At the PET-OMat-S (machine-learned potential) level, orthorhombic Re3Fe3Pt2 (Amm2) shows a minimum optical phonon frequency ω_min at the Γ point (imaginary modes negative) of 90.34 cm^-1.

According to MACE-MPA-0 (machine-learned potential), orthorhombic AlInNSb (Pmm2) (remark: doubtful: it relaxed to a cell whose proportions differ from the given one's by over 8%) has a minimum optical phonon frequency ω_min at the Γ point (imaginary modes negative) of 75.94 cm^-1.

At the MACE-MPA-0 (machine-learned potential) level, HfIn3N4 (Pm-3m) shows a minimum optical phonon frequency ω_min at the Γ point (imaginary modes negative) of 65.52 cm^-1.

At the GFN1-xTB (tight binding) level, monoclinic CoNi3GeSi3 (Pm) (remark: doubtful: it relaxed to a cell whose proportions differ from the given one's by over 8%) shows a minimum optical phonon frequency ω_min at the Γ point (imaginary modes negative) of 94.58 cm^-1.

According to MACE-MPA-0 (machine-learned potential), monoclinic Ga5AlP4As2 (Cm) has a minimum optical phonon frequency ω_min at the Γ point (imaginary modes negative) of 78.45 cm^-1.

At the revPBE level, wurtzite SiGe (+2.4% uniaxial strain along [11-20]) shows a minimum optical phonon frequency ω_min at the Γ point (imaginary modes negative) of 68.81 cm^-1.

At the PET-OMAD-S (machine-learned potential) level, LiZrPt2 (Fm-3m) (at 2 GPa) shows a minimum optical phonon frequency ω_min at the Γ point (imaginary modes negative) of 97.59 cm^-1.

At the DFT-LDA level, hexagonal HgSiN2 (P-6m2) shows a minimum optical phonon frequency ω_min at the Γ point (imaginary modes negative) of -211.1 cm^-1.

At the rigid-ion Morse (force field) level, SnGeSi2O8 (P2/m) shows a minimum optical phonon frequency ω_min at the Γ point (imaginary modes negative) of -89.03 cm^-1.

According to GGA-PBEsol, cubic calcium difluoride has a minimum optical phonon frequency ω_min at the Γ point (imaginary modes negative) of 249.0 cm^-1 and an orientationally averaged electronic relative permittivity εr,∞ of 2.324. As measured, it has an electronic permittivity of 2.056 (at visible frequencies).

At the GGA-PBE level, NiAs-type molybdenum mononitride (P63/mmc) shows a minimum optical phonon frequency ω_min at the Γ point (imaginary modes negative) of 126.9 cm^-1.

According to PET-OMat-S (machine-learned potential), cubic Nb3Co (Pm-3n) has a minimum optical phonon frequency ω_min at the Γ point (imaginary modes negative) of 120.5 cm^-1.